HSE06@PBE gives a nanosheet of W2MoS6 (Cm) (2L) a calculated band gap of 1.8 eV.
DFT (PBEsol) predicts that the (100) surface of Ga4AlP5 (I-4m2) (7.7 Å film) has a calculated band gap of 1.1 eV.
Measurements on C (Fd-3m) find a band gap of 5.3 eV (diamond, 300 K). GW (G₀W₀@PBE) gives cubic diamond (C) a calculated band gap of 5.4 eV.
HSE03 gives PdHfSi (010) (Pnma) (film thickness 3.9 Å) a calculated band gap of 0.0 eV.